Computed values

[TASK] interstitial O near the interface of amorphous HfO2 on monolayer WS2, 0.1 Å into the monolayer WS2 from interface 1, bonded to 1 S at charge 0, bonded to 1 H + 1 Hf at charge -2 (remark: one site in one model; one charge is only metastable; its depth differs with its charge; the same calculation in HSE06 missed its lab check): ε(0/-1) − E_VBM (monolayer WS2) = 1.99 eV